Simulation summary

DFT-HSE06 gives MnGa in R-3m, #166 (remark: doubtful: it includes the strain energy of another functional's geometry) a formation energy of 0.23 eV per atom.
PET-MAD-S 1.6 (machine-learned potential) gives the (110) facet of PdCu2Al in F-43m, #216 (8.3 Å film) a surface energy σ of 1.55 J m⁻².
DFT-PBEsol predicts that a Cd_Cu center in rhombohedral perovskite LaCuO3 (12.5% Cd) has a density of states within about 0.4 eV of the Fermi energy of 0.261 states/eV per atom.
DFT-HSE06 gives a neutral Sn-on-In antisite (site 2 of 4) in In9GaSn2 in P4/mmm (24-atom cell, from the pure elements) (remark: doubtful: it includes the strain energy of another functional's geometry) a defect formation enthalpy ΔH_f of 0.12 eV.
MACE-MPA-0 (machine-learned potential) predicts that ordered SnS0.5SeTe0.5 in Imm2, #44 has a formation energy of -0.30 eV per atom.
r2SCAN+rVV10 predicts that the (010) facet of V2Ti2O7 in P-1, #2 (10.0 Å film) has a maximum site-projected spin moment of 1.582 μB.
r2SCAN+rVV10 gives Bi2O2S (bismuth oxysulfide) in Pnnm, #58 a theoretical band gap E_g of 1.17 eV.
DFT-PBEsol predicts that the (001) facet of Zr2Ni7 in C2/m, #12 (6.0 Å film) has a workfunction of 4.99 eV.
DFT-PBEsol predicts that the (100) facet of LaZnAl in C2/m, #12 (7.6 Å film) has a workfunction of 4.06 eV.
DFT-HSE06 predicts that the (100) facet of SrS3 (strontium trisulfide) in P-421m, #113 (16.6 Å film) has a theoretical band gap E_g of 2.39 eV.
BEEF-vdW predicts that WPt2Ni2 in C2/m, #12 has a density of states within about 0.4 eV of the Fermi energy of 0.884 states/eV per atom.
DFT-PBEsol predicts that the (11-20) surface of HgGeS in P3m1 (10.7 Å film) has an E_vac − E_CBM of 4.41 eV.
DFT-r2SCAN predicts that YAlC in Cmcm, #63 has a lattice parameter a of 3.405 Å, a length of lattice vector b of 11.44 Å and a c-axis lattice parameter of 5.048 Å.
As measured, As2Te3 (monoclinic, C2/m) has a band gap of 1.0 eV (0 K). HISS gives beta-As2Te3 in R-3m a theoretical largest E_g near the Fermi energy of 0.600 eV and a theoretical energy of the lowest unoccupied state relative to the highest occupied state of 0.600 eV.
EAM (force field) gives TiAg2 in P6/mmm, #191 a volume of 17.8 Å3/atom.
r2SCAN+SOC predicts that a neutral V_Pd center (site 1 of 6) in Pd15AuSn4 in P4/mmm, #123 (40-atom cell, from the pure elements) (remark: doubtful: it includes the strain energy of another functional's geometry) has a defect formation enthalpy ΔH_f of 1.16 eV.
r2SCAN+D3(BJ) predicts that the (001) surface of YInO3 in Pnma (5.5 Å film) has a surface energy σ of 1.63 J m⁻².
PET-OMat-S (machine-learned potential) predicts that a neutral Cu_i center in Cs2NaAsBr6 in Fm-3m, #225 (30-atom cell, from the pure elements) has a defect formation enthalpy ΔH_f of 0.95 eV.
DFT-HSE06 predicts that FeCu4S4 in I-42m, #121 has a density of states within about 0.4 eV of the Fermi energy of 0.269 states/eV per atom, a spin polarization near the Fermi level of 70.91 % and a maximum site-projected spin moment of 3.578 μB.
HSE06+D3 gives a 2D slab of ordered InSe0.75S0.25 in Pm, #6 (2 layers) (remark: doubtful) an E_vac − E_CBM of 4.23 eV.
PET-MAD-S 1.6 (machine-learned potential) gives Ti2GeN in P63/mmc a formation energy of -1.35 eV per atom.
mBJ gives a neutral V_I center in ordered CuI0.75Cl0.25 in P-43m, #215 (32-atom cell) a theoretical largest E_g near the Fermi energy of 0.769 eV and a theoretical energy of the lowest unoccupied state relative to the highest occupied state of 0.000 eV.
MS0 predicts that ordered Zr2FePtSb0.5As1.5 in C2, #5 (remark: doubtful: it includes the strain energy of another functional's geometry) has a formation energy of -0.89 eV per atom.
r2SCAN+D3(BJ)-ATM gives the (110) facet of GaAlNP in Pmc21, #26 (6.1 Å film) an E_vac − E_CBM of 3.12 eV.